DFT results

optB88-vdW//r²SCAN+rVV10 run on clean TiN (100) facet, reaction [C6H6N]* + ZrCl4 → Cl* + [C6H6N]ZrCl3 at a full inhibitor layer of aniline (bound by aniline → C6H6N* + ½ H2; 4.5 per nm²), supercell area of 1.78 nm² (remark: not checked against measurements; from a constrained structure, not a true saddle; the constraint may raise the top) finished: transition-state energy (relative to the separated reactants) = 1.14 eV, activation barrier (from the adsorbed state) = 1.61 eV
r²SCAN+rVV10 run on pristine Ru(0001), reaction HfCp(NMe2)3 → C11H22HfN3* + H* (by C-H scission; HfCp(NMe2)3 = (cyclopentadienyl)tris(dimethylamido)hafnium) at a full inhibitor layer of butyl(dimethylamino)dimethylsilane (bound by SiMe2(nBu)(NMe2) → SiC8H20N* + ½ H2; 1.9 per nm²), less one molecule per cell,, supercell area of 1.57 nm² (remark: not checked against measurements; an unconfirmed saddle; the inhibitors move aside, over an unknown barrier) finished: transition-state energy (relative to the separated reactants) = -1.45 eV, activation barrier (from the adsorbed state) = 0.51 eV, shift of the transition-state energy by the inhibitor (inhibited less uninhibited surface, each at its best site) = 1.61 eV